Simulation summary

We ran r²SCAN on Be impurity in TiC in #225 (Δμi ≤ 0 and vacancy E_f ≥ 0 as the only bounds on the rich limits, no limits from other compounds) (remark: this method missed its lab check) and found that its equilibrium activation energy for diffusion by the C vacancy mechanism, relative to its most stable site (Ti-rich limit) is 1.97 eV and its equilibrium activation energy for diffusion by the C vacancy mechanism, relative to its most stable site (C-rich limit) is 3.48 eV.